Computed values

compound, space group, theory, gap slope with pressure [meV/GPa], theoretical gap slope with log volume [eV], theoretical least direct gap slope with log volume [eV], hydrostatic bulk modulus [GPa]
Ba4Pt3O9, P1, r2SCAN meta-GGA, 15.3, -1.52, -1.68, 99.8